DFT results

Calculations on the reaction MoO2I2* → MoOI2* + O* on Mo(110) precovered with 10.7 NH per nm² (1.12 nm² cell) with RPBE//rev-vdW-DF2 (remark: the layer rearranges into a higher form than its reference, and a lower one may exist; the saddle has no imaginary mode on a rigid slab) yield an activation barrier from the adsorbed reactant of 0.40 eV. Calculations on the reaction Al(N(CH3)2)(dmap)* → Al(N(CH3)2)* + dmap* on Al/Cu-terminated η2-CuAl(001) (axes b < c < a) (dmap: 1-dimethylamino-2-propoxide) with RPBE//rev-vdW-DF2 yield an activation barrier from the adsorbed reactant of 1.56 eV. With optB88-vdW//rev-vdW-DF2, we obtain for the reaction TaCl* → Ta* + Cl* on Si-terminated TaSi2(10-12) precovered with 15.7 Si per nm² (1.53 nm² cell) (remark: the same calculation in rev-vdW-DF2 missed its lab check on clean surfaces' barriers; an adsorbed state may be short-lived; the layer has a lower arrangement that the search missed; the surface itself rearranges; the layer rearranges into a higher form than its reference, and a lower one may exist; the layer is metastable; only an estimate, as no saddle converged) an activation barrier from the adsorbed reactant of 1.21 eV. With rev-vdW-DF2, we obtain for the CH3–F bond-breaking step CH3F* → CH3* + F* on Al-terminated D023-ZrAl3(110) (remark: this method missed its lab check) an activation barrier from the adsorbed reactant of 0.47 eV and an energy of the transition state relative to the gas-phase reactant of 0.18 eV.